Calculated properties

1. sapphire (Al2O3), complex formed by a vacant O site and a substitutional Mg impurity at the Al site (Va_O–Mg_Al), charge 0, spin 1/2, about C1 symmetry, nucleus: O with 4 Al at 1.85 to 2.00 Å, 1.96 Å from the atom with the most spin: PBEsol on HSE06 geometries isotropic hyperfine parameter a for ¹⁷O -34.5 MHz, uniaxial hyperfine constant b of the oxygen-17 nucleus (A∥ = a + 2b) -5.44 MHz, ¹⁷O CQ 2.65 MHz, spin-up minus spin-down electron count in the atom's Voronoi cell 0.038 electrons
2. HfCp2Me2 adsorbed on Si(100)-(2×1), with one Cl on each dimer atom, coverage 0.85 per nm², intact: RPBE-D3//r²SCAN+rVV10 (remark: not checked against measurements; at best metastable, as a reacted form is lower in r2SCAN+rVV10) E_slab+ads − E_slab − E_ads,free -0.47 eV
3. InGaZnO4 quenched into the amorphous state at 3 K ps⁻¹, 24 Ga atoms, defect-free, quenched sample 8: r2SCAN (remark: such values missed their lab check; a learned potential made the glass) mean absolute ⁷¹Ga quadrupolar coupling constant C_Q over all sites 14.6 MHz, mean absolute ⁷¹Ga quadrupolar coupling constant C_Q over the 16 sites coordinated by 4 O atoms 15.7 MHz, mean absolute ⁷¹Ga quadrupolar coupling constant C_Q over the 7 sites coordinated by 5 O atoms 12.4 MHz
4. clean (0001) surface of ruthenium, C atom (in C6H14N; bonded to H, N and 2 C; one of 2 alike) of the adsorbed product of the step SiH3(NiPr2) → SiH3* + NiPr2*, coverage 0.99 per nm²: r²SCAN ΔSCF on r²SCAN+rVV10 geometries (remark: not checked against measurements; the product may have lower forms) core-level C 1s binding-energy shift (relative to C bonded to H, N and 2 C in gaseous SiH3(NiPr2), after adding the adsorbate-free surface's work function) -1.11 eV, initial-state part of the C 1s shift (relative to C bonded to H, N and 2 C in gaseous SiH3(NiPr2), after adding the adsorbate-free surface's work function) 1.47 eV, final-state (screening) part of the C 1s shift (relative to C bonded to H, N and 2 C in gaseous SiH3(NiPr2), after adding the adsorbate-free surface's work function) -2.58 eV